{"formula": "Sr₂Pd₄Si₃", "sg": "#64", "xc": "r2SCAN", "N(EF) [per eV per atom]": 0.46}
{"formula": "Ti₄Mo₂Al₃", "sg": "#12", "xc": "r2SCAN", "formation energy [eV per atom]": -0.28}
{"formula": "Rb₃Li₃As₂", "sg": "#166", "xc": "HSE06", "computed minimum vertical gap between the valence and conduction bands [eV]": 1.83, "computed fundamental gap including spin–orbit effects [eV]": 1.51}
{"formula": "MnSb₄Se₇", "sg": "#12", "xc": "r2SCAN+rVV10", "stiffness matrix element C44 [GPa]": 9.8, "stiffness matrix element C55 [GPa]": 15.4, "stiffness matrix element C66 [GPa]": 39.4, "stiffness matrix element C15 [GPa]": -0.3, "stiffness matrix element C25 [GPa]": 0.5, "stiffness matrix element C35 [GPa]": 1.4}
{"formula": "BaMg₂Hf₂O₇", "sg": "#139", "xc": "r2SCAN", "formation energy [eV per atom]": -3.41}
{"formula": "TiPd₆In₅", "sg": "#65", "xc": "r2SCAN", "shortest Ti–Pd bond length [Å]": 2.73, "shortest Pd–In bond length [Å]": 2.76}
{"formula": "poitevinite (CuSO₄·H₂O)", "xc": "r2SCAN", "stiffness matrix element C11 [GPa]": 139, "stiffness matrix element C12 [GPa]": 36.5, "stiffness matrix element C13 [GPa]": 30.1, "stiffness matrix element C22 [GPa]": 84.4, "stiffness matrix element C23 [GPa]": 21.1, "stiffness matrix element C33 [GPa]": 62.3}
{"formula": "Ta6Mo5Pd", "sg": "Immm", "xc": "r2SCAN", "450 nm reflectance [%]": 55, "550 nm reflectance [%]": 60, "633 nm reflectance [%]": 62, "650 nm reflectance [%]": 62}